Computed values

formula	theory	remark	thermochemical reaction threshold ΔE(0 K) [eV]
gas-phase dissociative electron attachment e⁻ + Se(NEt2)(OH) → Se(NEt2)⁻ + OH	B2GP-PLYP-D3(BJ)//ωB97X-D3(BJ)	not checked against measurements	1.07
gas-phase dissociative electron attachment e⁻ + SeMe(OSiMe3) → Se(OSiMe3)⁻ + CH3	B2GP-PLYP-D3(BJ)//ωB97X-D3(BJ)	not checked against measurements	0.51
gas-phase dissociative ionization e⁻ + CrO2(NMe2)2 → CrO(NMe2)2 + O⁺ + 2 e⁻	ωB97M-V//ωB97X-D3(BJ)	not checked against measurements; the double hybrid and the other functionals disagree	18.34
gas-phase dissociative electron attachment e⁻ + Hf(SiH3)(NMe2)3 → Hf(NMe2)3⁻ + SiH3	ωB97M-V//ωB97X-D3(BJ)	not checked against measurements	3.09
gas-phase dissociative ionization e⁻ + Sc(OH)(OiPr)2 → Sc(OiPr)2⁺ + OH + 2 e⁻	B2GP-PLYP-D3(BJ)//ωB97X-D3(BJ)	not checked against measurements	10.94
the gas-phase dissociative ionization e⁻ + La(NMe2)3 → La(NMe2)2 + NMe2⁺ (rearranged) + 2 e⁻	r2SCAN-D4//ωB97X-D3(BJ)	not checked against measurements	9.14
gas-phase dissociative electron attachment e⁻ + YH(OiPr)2 → YH(OiPr) + OiPr⁻	ωB97M-V//ωB97X-D3(BJ)	not checked against measurements	3.31
gas-phase dissociative electron attachment e⁻ + MoCp(OMe) → Mo(OMe) + Cp⁻	CCSD(T)//ωB97X-D3(BJ)	not checked against measurements	2.57
gas-phase dissociative electron attachment e⁻ + LaCl2(OtBu) → LaCl(OtBu)⁻ + Cl	PBE0-D3(BJ)//ωB97X-D3(BJ)	not checked against measurements	4.38
gas-phase dissociative electron attachment e⁻ + Zr(SiMe3)(OMe)3 → Zr(OMe)3 + SiMe3⁻	PBE0-D3(BJ)//ωB97X-D3(BJ)	not checked against measurements	1.74
the gas-phase dissociative ionization e⁻ + YH(NMe2)2 → Y(NMe2)2⁺ + H + 2 e⁻	CCSD(T)//ωB97X-D3(BJ)	not checked against measurements	8.27
gas-phase dissociative electron attachment e⁻ + Ru(allyl)I(CO) → Ru(allyl)(CO) + I⁻	CCSD(T)//ωB97X-D3(BJ)	not checked against measurements; some of this molecule's thresholds have a large triples correction	0.08
gas-phase ion-pair formation e⁻ + Si(NMe2)3(OH) → Si(NMe2)2(OH)⁻ + NMe2⁺ (rearranged) + e⁻	B2GP-PLYP-D3(BJ)//ωB97X-D3(BJ)	not checked against measurements	8.98
the gas-phase ion-pair formation e⁻ + Sc(OH)(OiPr)2 → Sc(OiPr)2⁺ + OH⁻ + e⁻	B2GP-PLYP-D3(BJ)//ωB97X-D3(BJ)	not checked against measurements	9.21
the gas-phase ion-pair formation e⁻ + AsCl2(NiPr2) → AsCl2⁻ + NiPr2⁺ (rearranged) + e⁻	ωB97M-V//ωB97X-D3(BJ)	not checked against measurements; a ground state's spin is unsure	5.37
gas-phase dissociative electron attachment e⁻ + Mg(SiMe3)Cl → MgCl + SiMe3⁻	r2SCAN-D4//ωB97X-D3(BJ)	not checked against measurements	1.50